PBEsol gives Pd4Au3Al (I4/mmm, No. 139) a density of states within about 0.4 eV of the Fermi level of 0.366 states/eV per atom.

BEEF-vdW gives Ge5Si9C2 (Pmm2, No. 25) a density of states within about 0.4 eV of the Fermi level of 0.037 states/eV per atom.

r2SCAN gives a neutral aluminum antisite on the nickel site in Ni2Cu5Al (Pbam, No. 55) (32-atom supercell) a density of states within about 0.4 eV of the Fermi level of 0.359 states/eV per atom.

HSEsol predicts that Fe substituting for Ti (15-fold site) in Ti5Si3 (P63/mcm) (1 in 20) has a density of states within about 0.4 eV of the Fermi level of 0.391 states/eV per atom, a spin polarisation near the Fermi level of 3.64 %, a net spin moment of the cell of 3.624 μB and a largest spin moment on one atom of 3.025 μB.

PBEsol gives a neutral native silicon interstitial in Ba3Cu2Si4 (C2/m, No. 12) (27-atom supercell) a density of states within about 0.4 eV of the Fermi level of 0.466 states/eV per atom.

r2SCAN gives tungsten replacing bismuth in Cu3BiSe4 (I-42m, No. 121) (1 out of 4) a density of states within about 0.4 eV of the Fermi level of 0.475 states/eV per atom.

r2SCAN predicts that Cu8In (I4/mmm) has a density of states within about 0.4 eV of the Fermi level of 0.299 states/eV per atom, a shear modulus (Hill average) of 45.14 GPa, a Young's modulus (Hill average) of 122.6 GPa, an elastic constant C11 of 225.1 GPa, an elastic constant C12 of 82.01 GPa and an elastic constant C13 of 126.9 GPa.

rVV10 gives a neutral selenium antisite on the sulfur site (site 2 of 4) in Pt5S4Se5Te (P3m1, No. 156) (45-atom supercell) a density of states within about 0.4 eV of the Fermi level of 0.325 states/eV per atom.